First-principles data

- KFe2S2 (space group I4/mmm): DFT-r2SCAN net spin moment 0.00 μB per atom
- KCuHfSe3 (space group Cmcm): DFT-HSE06 net spin moment 0.00 μB per atom
- ScHf2Ni9 (space group R-3m): DFT-r2SCAN (remark: the magnetic order is undecided) net spin moment 0.03 μB per atom
- Cs3GdI2Cl4 (space group C2/c): DFT-PBE net spin moment 0.70 μB per atom
- Fr2MgI4 (space group I4/mmm): r2SCAN+rVV10 net spin moment 0.00 μB per atom
- LaAgOS (space group P4/nmm): DFT-r2SCAN net spin moment 0.00 μB per atom
- RaF2 (space group P4/nmm): r2SCAN0 net spin moment 0.00 μB per atom
- Ni3Mn5O12 (space group R3): r2SCAN+U net spin moment 0.55 μB per atom
- Cu2NiO4 (space group C2/c): r2SCAN+U net spin moment 0.00 μB per atom
- Lu2ScGe2 (space group P4/mbm): DFT-r2SCAN net spin moment 0.09 μB per atom
- LiMn2O3 (space group Immm): DFT-r2SCAN net spin moment 0.00 μB per atom
- Bi2O2(SO4) (space group C2/c): DFT (LDA) net spin moment 0.00 μB per atom